Computed values

With GGA-PBEsol, we obtain for a nanosheet of Ga2SSe (in-plane strain: +1.5%, biaxial) (remark: doubtful) an ionization potential of 5.89 eV.